Simulation summary

r2SCAN+rVV10 gives MgCd₃Sb₈Si₂Br₁₆ (P3m1) a density of 4.49 g/cm³, an energy above competing phases of 38 meV/atom and a cohesive energy of 2.79 eV/atom.
r2SCAN meta-GGA gives Li₃Y₄AgSe₂S₆ (C2/m) a volume of 22 Å³/atom.
r2SCAN meta-GGA predicts that Ca₂Sn₃GeP₄ (R3̄m) has a Debye mean of the sound speeds of 3.10 km/s, a highest sound speed in any direction of 5.68 km/s, a lowest sound speed in any direction of 2.37 km/s, an acoustic impedance of a polycrystal of 20.9 MRayl and a least lattice thermal conductivity at 300 K by Cahill's model of 0.66 W/(m K).
HSE06 hybrid DFT predicts that Ge₂TaNb₃Te₈ (P1) has a calculated band gap of 0.2 eV.
HSE06 hybrid DFT gives Sr₄PbO₅ (I4/m) a calculated band gap of 3.5 eV.
r2SCAN meta-GGA gives Mg₂CuZn₃ (P6₃/mmc) a density of 5.55 g/cm³, an energy above competing phases of -8 meV/atom, a cohesive energy of 2.15 eV/atom and a states at Fermi level of 0.18 per eV per atom.
r2SCAN+rVV10 gives CaCuGa₆ (P4/mmm) a bulk modulus of 75 GPa.
HSE06 hybrid DFT predicts that CuV₂O₆ (P2₁/c) has an energy of formation of -2.0 eV/atom.
HSE06 hybrid DFT gives Be₂B₂O₅ (Cmc2₁) a calculated band gap of 9.6 eV.
r2SCAN meta-GGA predicts that a neutral O vacancy (V_{O}) in TlScO₃ (Ibca) (in the oxygen-rich limit) has a defect formation energy of 2.7 eV.
DD-r2SCANH with spin-orbit coupling gives Cu3TaSe2S2 (F-43m) a calculated band gap of 2.9 eV.
r2SCAN meta-GGA predicts that Cu₅S₃ (P6₃/mmc) has a net moment of 0.0 μB/atom.
r2SCAN meta-GGA gives Sr2InTaO6 (P21/c) a shear modulus of 80 GPa and a Young's modulus of 206 GPa.
r2SCAN meta-GGA predicts that KNaCa₂Gd₄Al₂Ti₂O₁₆ (Cmm2) (remark: the magnetic order is undecided) has a largest atomic moment of 6.85 μB, a magnetisation of 0.00 T and a lead of parallel spins over the best other order of -2 meV per magnetic atom.
r2SCAN+U gives Mg₄TiO₅ (C2/m) an energy of formation of -2.9 eV/atom.
r2SCAN meta-GGA predicts that Ba₁₂TiO₈(O₂)₆ (I4/mmm) has a density of 5.74 g/cm³ and a cohesive energy of 5.09 eV/atom.